breaking of the Zn-S bond in a cluster model of ZnS, Zn(OH)(H2O)2-SH, on reaction with HF in the aqueous phase, 3 extra explicit H2O, [etchant] = 1 M, incoming ligand coordinates to the metal first; ωB97M-V/SMD//B3LYP-D4 (remark: this method missed its lab check; the change with temperature is unreliable; the metal has fewer neighbors than in many solids, so may react far more easily than its film; the metal may hold too few waters; ωB97M-V's barriers on metals are below measured ones); Gibbs free energy of activation ΔG‡ at 80 °C for the greatest climb from the reactants or any previously reached minimum: 67.2 kJ/mol; log10 k (Eyring, per bond, k in s⁻¹, 80 °C, 1 M etchant): 2.9
cleavage of the Zn–O bond of the Zn(OH)(H2O)2–OIn(OH)2(H2O) cluster by HCl in aqueous solution (model of In, Ga, Zn or Sn oxide, e.g. IGZO or ITO), route starting with metal binding of the new group, in 1 M pre-associated etchant with 3 extra explicit solvent waters; ωB97M-V/SMD//B3LYP-D4 (remark: this method missed its lab check; the change with temperature is unreliable; the metal has fewer neighbors than in many solids, so may react far more easily than its film; the metal may hold too few waters; ωB97M-V's barriers on metals are below measured ones; forms with a further bridge, which can be much lower, were left out); Gibbs free energy of activation ΔG‡ at 80 °C for the greatest climb from the reactants or any previously reached minimum: 41.2 kJ/mol; per-bond log10 TST rate (rate in s⁻¹) for 1 M preassociated etchant at T = 80 °C: 6.8
the aqueous oxidation of the Si-Si bond of SiH(OSiH3)(SiH3)-SiH3 (a cluster model of silicon's native oxide) by ClO⁻, 3 further explicit waters, etchant at 1 mol/L, one-step oxidation; ωB97M-V/SMD//B3LYP-D4 (remark: this method missed its lab check; the change with temperature is unreliable; only the oxidant's O transfer was searched, and its Cl transfer may be much faster); Gibbs free energy of activation ΔG‡ at 80 °C for the greatest climb from the reactants or any previously reached minimum: 54.2 kJ/mol; log10 k (Eyring, per bond, k in s⁻¹, 80 °C, 1 M etchant): 4.8
scission of the In-O bond of In(OH)2(H2O)-OSn(OH)3 by HF2⁻ in aqueous medium, with In(OH)2(H2O)-OSn(OH)3 a cluster model of an oxide of In, Ga, Zn or Sn such as IGZO or ITO, 3 extra explicit H2O, [etchant] = 1 M, incoming ligand coordinates to the metal first; ωB97M-V/SMD//B3LYP-D4 (remark: this method missed its lab check; the change with temperature is unreliable; the metal has fewer neighbors than in many solids, so may react far more easily than its film; the metal may hold too few waters; ωB97M-V's barriers on metals are below measured ones; forms with a further bridge, which can be much lower, were left out); Gibbs free energy of activation ΔG‡ at 80 °C for the greatest climb from the reactants or any previously reached minimum: 54.2 kJ/mol; log10 k (Eyring, per bond, k in s⁻¹, 80 °C, 1 M etchant): 4.9
Ge(GeH3)2(OH)-GeH3/H2O etch reaction (germanium cluster model, Ge-Ge bond breaking, H3PO4-assisted, aqueous), extra explicit H2O: 3, etchant: 1 mol/L, pathway: direct, no adduct; ωB97M-V/SMD//B3LYP-D4 (remark: this method missed its lab check; the change with temperature is unreliable; ωB97M-V's barriers for Ge and SiGe are far above those from measured etch rates); Gibbs free energy of activation ΔG‡ at 80 °C for the greatest climb from the reactants or any previously reached minimum: 155.3 kJ/mol; log10 k (Eyring, per bond, k in s⁻¹, 80 °C, 1 M etchant): -10.1; Gibbs free energy of activation ΔG‡ at 160 °C for the greatest climb from the reactants or any previously reached minimum: 172.3 kJ/mol; log10 k (Eyring, per bond, k in s⁻¹, 160 °C, 1 M etchant): -7.8
solution-phase (water) oxidation of the Si-C bond of Si(OH)F2-CH3, a low-k organosilicate cluster model, by HO2⁻, 3 additional explicit water molecules, 1 M etchant, stepwise oxidation; ωB97M-V/SMD//B3LYP-D4 (remark: this method missed its lab check; the change with temperature is unreliable; probably too high, as this functional overestimates saddles with a long O-O bond); Gibbs free energy of activation ΔG‡ at 80 °C for the greatest climb from the reactants or any previously reached minimum: 117.4 kJ/mol; log10 k (Eyring, per bond, k in s⁻¹, 80 °C, 1 M etchant): -4.5
aqueous cleavage of the Ti-N bond of Ti(NH2)3-NHTi(NH2)3 (a cluster model of a nitrogen-rich nitride of Ti) by HO2⁻ (keeping its O-O bond), 3 extra explicit H2O, [etchant] = 1 M, incoming ligand coordinates to the metal first; ωB97M-V/SMD//B3LYP-D4 (remark: this method missed its lab check; the change with temperature is unreliable; the metal has fewer neighbors than in many solids, so may react far more easily than its film; the metal may hold too few waters; ωB97M-V's barriers on metals are below measured ones; forms with a further bridge, which can be much lower, were left out); Gibbs free energy of activation ΔG‡ at 80 °C for the greatest climb from the reactants or any previously reached minimum: 46.2 kJ/mol; log10 k (Eyring, per bond, k in s⁻¹, 80 °C, 1 M etchant): 6.0
the aqueous oxidation of the Si-Si bond of Si(OH)2-Si on an edge of a ten-atom cage cut from silicon and capped with H, as on a (100) face (a cluster model of silicon) by H2SO5, 3 further explicit waters, etchant at 1 mol/L, its parts already together, multistep oxidation; ωB97M-V/SMD//B3LYP-D4 (remark: this method missed its lab check; the change with temperature is unreliable); Gibbs free energy of activation ΔG‡ at 80 °C for the greatest climb from the reactants or any previously reached minimum: 92.3 kJ/mol; per-bond log10 TST rate (rate in s⁻¹) for 1 M preassociated etchant at T = 80 °C: -0.8; Gibbs free energy of activation ΔG‡ at 130 °C for the greatest climb from the reactants or any previously reached minimum: 103.4 kJ/mol; per-bond log10 TST rate (rate in s⁻¹) for 1 M preassociated etchant at T = 130 °C: -0.5
aq. H2O2 oxidation of SiF3-Ge(SiH3)3 (Si-Ge bond, SiGe cluster model), 3 additional explicit water molecules, 1 M etchant, stepwise oxidation; ωB97M-V/SMD//B3LYP-D4 (remark: this method missed its lab check; the change with temperature is unreliable; ωB97M-V's barriers for Ge and SiGe are far above those from measured etch rates); Gibbs free energy of activation ΔG‡ at 80 °C for the greatest climb from the reactants or any previously reached minimum: 67.6 kJ/mol; log10 k (Eyring, per bond, k in s⁻¹, 80 °C, 1 M etchant): 2.9
aqueous oxidation of the Si-Ge bond of SiH2-Ge on an edge of a ten-atom cage cut from silicon and capped with H, as on a (100) face, with Si elsewhere (a cluster model of SiGe) by H2O2, 3 additional explicit water molecules, 1 M etchant, stepwise oxidation; ωB97M-V/SMD//B3LYP-D4 (remark: this method missed its lab check; the change with temperature is unreliable; ωB97M-V's barriers for Ge and SiGe are far above those from measured etch rates); Gibbs free energy of activation ΔG‡ at 80 °C for the greatest climb from the reactants or any previously reached minimum: 128.2 kJ/mol; log10 k (Eyring, per bond, k in s⁻¹, 80 °C, 1 M etchant): -6.1
aqueous cleavage of the Si-O bond of Si(OH)-O at a corner of the cube Si8O12, whose other corners bear H (a cluster model of SiO2) by water (helped by H3PO4), 3 added explicit waters, c(etchant) = 1 mol/L, along the associative path; ωB97M-V/SMD//B3LYP-D4 (remark: this method missed its lab check; the change with temperature is unreliable); Gibbs free energy of activation ΔG‡ at 80 °C for the greatest climb from the reactants or any previously reached minimum: 108.4 kJ/mol; log10 k (Eyring, per bond, k in s⁻¹, 80 °C, 1 M etchant): -3.2; Gibbs free energy of activation ΔG‡ at 160 °C for the greatest climb from the reactants or any previously reached minimum: 126.5 kJ/mol; log10 k (Eyring, per bond, k in s⁻¹, 160 °C, 1 M etchant): -2.3
reaction in which the HF2⁻ anion, accompanied by the NH4⁺ cation, splits the Si–O bond of Si(OSiH3)(CH3)2–OSiH3 (a cluster model of a low-permittivity organosilicate) in water, with 3 extra water molecules treated explicitly, 1 mol L⁻¹ preassembled etchant, via an associative pathway; ωB97M-V/SMD//B3LYP-D4 (remark: this method missed its lab check; the change with temperature is unreliable); Gibbs free energy of activation ΔG‡ at 80 °C for the greatest climb from the reactants or any previously reached minimum: 88.7 kJ/mol; per-bond log10 TST rate (rate in s⁻¹) for 1 M preassociated etchant at T = 80 °C: -0.2
the aqueous cleavage of the Zr-O bond of Zr(OH)3-OZr(OH)3 (a cluster model of ZrO2) by OH⁻, no further explicit waters, etchant at 1 mol/L, hydrolysis; ωB97M-V/SMD//B3LYP-D4 (remark: this method missed its lab check; the change with temperature is unreliable; the metal has fewer neighbors than in many solids, so may react far more easily than its film; the metal may hold too few waters; with so few waters the barrier may be far off; ωB97M-V's barriers on metals are below measured ones; forms with a further bridge, which can be much lower, were left out); Gibbs free energy of activation ΔG‡ at 80 °C for the greatest climb from the reactants or any previously reached minimum: 84.5 kJ/mol; log10 k (Eyring, per bond, k in s⁻¹, 80 °C, 1 M etchant): 0.4
Si–Si bond oxidation by H2O2 in the presence of NH3 in water (Si(SiH3)3-SiH3 cluster model of Si), +3 explicit H2O, [preassociated etchant] = 1 M, stepwise oxidation; ωB97M-V/SMD//B3LYP-D4 (remark: this method missed its lab check; the change with temperature is unreliable); Gibbs free energy of activation ΔG‡ at 80 °C for the greatest climb from the reactants or any previously reached minimum: 86.6 kJ/mol; per-bond log10 TST rate (rate in s⁻¹) for 1 M preassociated etchant at T = 80 °C: 0.1
the aqueous cleavage of the Si-O bond of SiF3-OSi(OH)3 (a cluster model of SiO2) by acid hydrolysis with H3O⁺, 6 further explicit waters, etchant at 1 mol/L, associative path; ωB97M-V/SMD//B3LYP-D4 (remark: this method missed its lab check; the change with temperature is unreliable; probably too high, as the hydronium must stay beside the bond); Gibbs free energy of activation ΔG‡ at 80 °C for the greatest climb from the reactants or any previously reached minimum: 57.7 kJ/mol; log10 k (Eyring, per bond, k in s⁻¹, 80 °C, 1 M etchant): 4.3; Gibbs free energy of activation ΔG‡ at 160 °C for the greatest climb from the reactants or any previously reached minimum: 75.9 kJ/mol; log10 k (Eyring, per bond, k in s⁻¹, 160 °C, 1 M etchant): 3.8
H2O2 oxidation of the Si–H bond in Si(OSiH3)(SiH3)2-H in water in the presence of HCl (cluster model of native oxide on Si), +3 explicit H2O, [preassociated etchant] = 1 M, stepwise oxidation; ωB97M-V/SMD//B3LYP-D4 (remark: this method missed its lab check; the change with temperature is unreliable); Gibbs free energy of activation ΔG‡ at 80 °C for the greatest climb from the reactants or any previously reached minimum: 129.0 kJ/mol; per-bond log10 TST rate (rate in s⁻¹) for 1 M preassociated etchant at T = 80 °C: -6.2